Calculated properties

At the PET-MAD-S 1.6 (machine-learned potential) level, NiWNb2Mo4 in P4/mmm (+1% biaxial strain in the (001) plane) shows a total energy per atom referenced to zero strain of 2.825 meV/atom and a mean in-plane normal stress in the tension-positive convention of 2.844 GPa.
At the PBEsol level, Hf2CN in R-3m (biaxial ε∥ = +0.5%, (0001) plane) shows an average volume per atom of 11.9 Å^3/atom.
At the PBEsol level, NaMgAs in P4/nmm (at 2 gigapascals) (remark: without LO-TO splitting) shows a top zone-centre optical mode of 324 cm^-1.
According to PBE, a nanosheet of Fe2AsI has a calculated bandgap energy of 0.00 eV.
According to SevenNet-0 (machine-learned potential), Sn2GeSiO8 in Cmm2 (-1.5% uniaxial strain along [001]) has an average volume per atom of 10.6 Å^3/atom.
According to BLYP, HfZr2TiN4 in Cccm has a density of electronic states g(E) within roughly 0.4 eV on either side of the Fermi level of 0.398 states/eV per atom and an energy relative to the I4/mmm ordering of -5.148 meV/atom.
At the PBE level, CdSnO3 in R32 shows a lowest ω_opt(Γ) (< 0 if imaginary) of 74.55 cm^-1.
According to LDA, Ni2AsBi in P-6m2 has a density of electronic states g(E) within roughly 0.2 eV on either side of the Fermi level of 0.607 states/eV per atom and a mean carrier speed at the Fermi energy of 5.642 10⁵ m/s.
According to r2SCAN, Al in Fm-3m has a bulk modulus of 94 GPa. Experiment gives Al (Fm-3m) a bulk modulus of 76 GPa (polycrystal, average value).
At the HSE06 level, a nanosheet of tungsten(IV) sulfide shows a calculated bandgap energy of 2.26 eV.
According to BLYP, SrNb2C2 in P2/m (+2% biaxial strain in the (010) plane) has an average volume per atom of 19.0 Å^3/atom.
According to SevenNet-0 (machine-learned potential), K2Li2Ta3NbO12 in R3 has a lowest ω_opt(Γ) (< 0 if imaginary) of 27.31 cm^-1.
According to PBEsol, BiGaPAs in Pmm2 has an E_f of 0.11 eV atom⁻¹.
At the LDA level, IrCo2Si6 in P-3m1 shows an E_f of -0.57 eV atom⁻¹.
At the LDA (VWN) level, Ba2RuNbO6 in P4/mmm (+3% biaxial strain in (110), no Poisson relaxation) shows a density of electronic states g(E) within roughly 0.2 eV on either side of the Fermi level of 0.433 states/eV per atom, a near-EF spin polarization of -4.92 % and a largest local magnetic moment (spin contribution) of 0.443 Bohr magnetons.
According to GFN1-xTB (tight binding), Co2Ni3Si10 in I4/mmm (-1.5% biaxial strain in the (001) plane) has an average volume per atom of 14.3 Å^3/atom.